| Crystal | Space group | System | Functional | Remark | Result | experiment |
|---|---|---|---|---|---|---|
| Cd1 Mg1 S3 Zn1 | P3m1 | under biaxial strain of +2.4% in the (0001) plane | PBE | - | hole mass (harmonic mean over directions) 0.506 m_e; energy relative to the unstrained cell 8.054 meV/atom; mean in-plane stress, positive in tension 2.405 GPa | - |
| BiSbO4 | Cmmm | -1.6% biaxial strain in the (001) plane | LDA | - | hole mass (harmonic mean over directions) 0.667 m_e; energy relative to the unstrained cell 5.840 meV/atom; mean in-plane stress, positive in tension -4.150 GPa | - |
| Ba3Ti2SnO9 | Cmmm | +3.38% shear strain between [010] and [100] | PBE+U | doubtful | hole mass (harmonic mean over directions) 1.174 m_e | - |
| Ge1 O4 Ti1 | F-43m | using the SiGeO4 cell parameters | PBEsol | doubtful | hole mass (harmonic mean over directions) 2.304 m_e | - |
| CdSn5S6 | Pm | - | LDA | - | hole mass (harmonic mean over directions) 0.413 m_e | - |
| Al1 Ga1 P2 | Pmc21 | - | PBE+D3(BJ) | - | hole mass (harmonic mean over directions) 0.354 m_e | - |
| wurtzite GaP | - | +1.5% [1-100] uniaxial strain, lateral dimensions fixed | TASK | - | hole mass (harmonic mean over directions) 0.326 m_e | unstrained GaP (F-43m): hole mass = 0.6 m_e (single value) |
| F1 H2 Sc1 | P4/mmm | - | r2SCAN | - | hole mass (harmonic mean over directions) 0.681 m_e | - |
| Ba2 O6 Ti1 Zr1 | P4mm | under biaxial strain of -3.6% in the (001) plane | PBEsol | - | hole mass (harmonic mean over directions) 1.568 m_e | - |
| Mg1 N4 Si2 Zn1 | P21 | +1.6% [100] uniaxial strain, lateral dimensions fixed | PBEsol | doubtful | hole mass (harmonic mean over directions) 1.264 m_e | - |
| Li2 Nb1 O7 Sr1 Ta1 | P4/nmm | - | PBEsol | - | hole mass (harmonic mean over directions) 1.562 m_e; energy relative to the P4/mmm order -0.014 meV/atom | - |
| fluorite CdF2 | Fm-3m | - | r2SCAN | - | hole mass (harmonic mean over directions) 2.726 m_e; melting point 1154 K | melting point = 1100 °C (cubic) |
| O7 Sn5 Zn2 | C2/m | - | PBEsol | - | hole mass (harmonic mean over directions) 0.225 m_e | - |
| Ga1 In3 O6 | R3 | +3% shear, axes [11-20] and [0001] | LDA | doubtful | hole mass (harmonic mean over directions) 1.579 m_e | - |
| Mg2 Se3 Te1 Zn2 | Fmm2 | (001) in-plane biaxial strain of +1.5%, no out-of-plane cell relaxation | PBE+D3(BJ) | - | hole mass (harmonic mean over directions) 0.349 m_e | - |
| O7 Sc3 Ta1 | C2221 | - | PBE | doubtful | hole mass (harmonic mean over directions) 1.994 m_e | - |
| Ba1 Hg1 Se2 | R-3m | - | PBEsol | - | hole mass (harmonic mean over directions) 0.708 m_e; elastic constant C11 24.02 GPa; elastic constant C12 18.99 GPa; elastic constant C13 21.80 GPa; elastic constant C33 55.55 GPa; elastic constant C44 1.20 GPa | - |
| Cu2 Ga1 In1 S4 | I-4 | - | PBEsol+D3(BJ)+SOC | doubtful: the gap is so narrow that the bands may be inverted | hole mass (harmonic mean over directions) 0.184 m_e | - |
| ScAl3O6 | P-3m1 | at 8 GPa | PBE | - | hole mass (harmonic mean over directions) 0.824 m_e | - |
| O8 Si3 Sn1 | P3 | under biaxial strain of -1.5% in the (0001) plane | PBEsol | - | hole mass (harmonic mean over directions) 2.371 m_e; energy relative to the unstrained cell 1.874 meV/atom; mean in-plane stress, positive in tension -0.838 GPa | - |
| In2 N4 Sc1 Y1 | Fmmm | under uniaxial strain of -1.5% in the [010] direction | vdW-DF | - | hole mass (harmonic mean over directions) 0.538 m_e; energy relative to the unstrained cell 1.779 meV/atom; uniaxial stress, positive in tension -2.900 GPa | - |
| ZrHfO4 | P21 | - | PW91 | doubtful | hole mass (harmonic mean over directions) 2.696 m_e | - |
| O6 Pb1 Sr1 Ti2 | P4/mmm | P = 6 GPa | r2SCAN | doubtful | hole mass (harmonic mean over directions) 0.861 m_e | - |
| O3 Pb1 Zr1 | Amm2 | under uniaxial strain of +1% in the [010] direction | PBEsol | - | hole mass (harmonic mean over directions) 0.573 m_e | - |